Calculated properties

Task: estimate the DFT-HSE06 result for SiC (P3m1, no. 156) (remark: doubtful: it includes the strain energy of another functional's geometry).
Answer: relative energy vs. the P63mc polymorph 0.85 meV/atom